{"compound": "O2 adsorbed on monolayer MoS2 (freestanding)", "system": "molecular adsorption, coverage 0.72 nm⁻²", "method": "r2SCAN+rVV10", "shortest nonbonded distance from adsorbate O to surface S [Å]": 3.50, "largest change in O-O bond length on adsorption [Å]": 0.001}